Q: What does r²SCAN give for Cu4AuZn5 (P4/mmm)?
A: The volume-normalised absorption cross-section of a small spherical particle in water over 400–700 nm is 24 μm²/μm³ and the volume-normalised absorption cross-section of a small spherical particle in water over 700–1350 nm is 0.65 μm²/μm³.

Task: estimate the r²SCAN result for TiGeSb (P4/nmm).
Answer: ε2^inter(3 eV) 28 and ε2^inter(5 eV) 13

Q: What does r2SCAN+rVV10 give for Cs2CoPd2Se4 (Fmmm)?
A: The electron effective mass mn* (density of states) is 2.2 m0, the 300 K effective density of conduction-band states NC is 7.9e+19 cm⁻³, the spacing of the two lowest conduction bands in the spin channel of the CBM is 0.03 eV, the valence-band density-of-states effective mass is 14 m0, the VB effective density of states at 300 K is 1.3e+21 cm⁻³ and the separation of the two highest valence bands in the VBM spin channel is 0.07 eV.

Q: What does r²SCAN give for RbEr(SeO3)Cl2 (P2_1/c)?
A: The ΔEf is -2.25 eV atom⁻¹.

Q: What does r2SCAN+rVV10 give for Tl10Hg3Cl16 (I4/m)?
A: The mh (∥ ab) is 2.1 m0 and the hole effective mass along [001] is 7.9 m0.

Task: estimate the r²SCAN result for Cu3Co3Se8 (R-3m).
Answer: shear modulus G 32.6 GPa, elastic modulus (E) 87.8 GPa, transverse contraction ratio 0.35, ρ 6.57 g/cc, incompressibility K 94.6 GPa and universal elastic anisotropy (AU) 0.06

Q: What does r²SCAN give for CrNi6Zn3 (P2_1/m)?
A: The Cr 3d electron count per atom (filled states) is 5.1, the normalized first moment of the occupied Cr 3d projected density of states about EF is -2.21 eV, the Ni 3d electron count per atom (filled states) is 8.9, the normalized first moment of the occupied Ni 3d projected density of states about EF is -1.90 eV, the Zn 3d electron count per atom (filled states) is 10 and the normalized first moment of the occupied Zn 3d projected density of states about EF is -7.46 eV.

Q: What does r2SCAN+rVV10 give for NaPuBr4 (C2/m)?
A: The mean atomic volume is 32.9 A^3/atom.

Q: What does r2SCAN+rVV10 shifted to the HSE06 gap give for LiBiSnTe3 (P3m1)?
A: The ordinary refractive index at 589 nm is 7.27 and the RI at 589 nm (along c) is 7.16.

Task: estimate the r²SCAN result for Na2Cd3O4 (C2/m).
Answer: Cd 4d electron count per atom (filled states) 9.9, centre of gravity of the occupied Cd 4d states with respect to the top of the valence band -6.97 eV, O 2p electron count per atom (filled states) 5.3 and centre of gravity of the occupied O 2p states with respect to the top of the valence band -1.93 eV

Q: What does r2SCAN+rVV10 shifted to the HSE06 gap give for AgPS4 (P-1)?
A: The calculated absorption threshold measured from the band-gap energy is 0.43 eV, the E_onset (direct absorption, α = 10/μm) is 1.97 eV and the theoretical maximum power conversion efficiency of a 0.5 μm thick solar cell from direct absorption is 20.4 %.

Task: estimate the r2SCAN+rVV10 shifted to the HSE06 gap result for CaYBiSe4 (P2/m).
Answer: long-wavelength index of refraction 2.77, electronic dielectric constant 7.68, index of refraction n for 589 nm light 3.05, long-wavelength refractive-index anisotropy 0.173, refractive-index anisotropy at 589 nm 0.274 and E_onset (direct absorption, α = 1/μm) 2.77 eV

Q: What does r²SCAN give for Zr2Si2TeSe (P4mm)?
A: The bandgap calculated with spin–orbit coupling (SOC) is 0.00 eV.

Task: estimate the r²SCAN result for CoNb4S8 (P6_3/mmc).
Answer: ρλ product along the least favorable axis 122 ×10⁻¹⁶ Ω m²

Q: What does r²SCAN give for MgAu4Zn3 (P4/mmm)?
A: The mean atomic volume is 16.0 A^3/atom.

Task: estimate the r2SCAN+rVV10 shifted to the HSE06 gap result for Cs3Rb2InCl6 (C2/m).
Answer: E_onset (direct absorption, α = 1/μm) 4.40 eV, calculated absorption threshold measured from the band-gap energy 0.19 eV, E_onset (direct absorption, α = 10/μm) 4.83 eV, direct absorption coefficient at 589 nm 0.00 per μm and theoretical maximum power conversion efficiency of a 0.5 μm thick solar cell from direct absorption 0.0 %

Q: What does r²SCAN give for Mn2CrAl (Fm-3m)?
A: The free-carrier plasma frequency is 4.02 eV, the square root of the mean-square Fermi velocity is 3.52 ×10⁵ m/s, the bulk resistivity × electron mean free path is 12.3 ×10⁻¹⁶ Ω m² and the transport spin polarization is 53 %.

Task: estimate the r²SCAN result for beta-V2N (P-31m).
Answer: N(EF) 0.51 per eV per atom

Q: What does r²SCAN give for ZrTi2Ni6 (P-1)?
A: The L* (CIELAB colour) is 77, the CIELAB red-green coordinate a* is 0.00, the colour coordinate b* is -8 and the chroma in the CIE L*a*b* colour space is 8.

Task: estimate the r2SCAN+rVV10 result for RbCuMgTe2 (Cmme).
Answer: electron effective mass m* 0.44 m0

Q: What does r2SCAN+SOC give for Fe2Sc3B2N3 (I4/mmm)?
A: The spin contribution to the magnetization is 0.31 T.

Q: What does r²SCAN give for L12 AgAu3?
A: The N_4d(EF) of Ag in states/(eV·Ag atom) is 0.036 and the N_5d(EF) of Au in states/(eV·Au atom) is 0.089.

Q: What does r2SCAN+U+rVV10 give for K2BaMnBr6 (P21/c)?
A: The net magnetization is 0.17 T.

Q: What does r²SCAN give for ZrCo8Zn3 (P3m1)?
A: The N(EF) is 0.83 per eV per atom.